Calculated properties

| Formula | Space group | Method | Result |
|---|---|---|---|
| Ba3CdIrO6 | R-3c | r²SCAN | field gradient Vzz (O) 7.50 ×10²¹ V/m²; field gradient's asymmetry (O) 0.80; quadrupole coupling size (O) 4.64 MHz; highest NQR line (O) 1.27 MHz |
| orthorhombic HfZn16 | #63 | r²SCAN | field gradient Vzz (Hf) 2.09 ×10²¹ V/m²; field gradient's asymmetry (Hf) 0.48; quadrupole coupling size (Hf) 170 MHz; highest NQR line (Hf) 35.6 MHz |